Within PBE, LuH3O3 in P6_3 (-1.5% isotropic strain within the (11-20) plane) is found to have a computed energy band gap of 4.34 eV.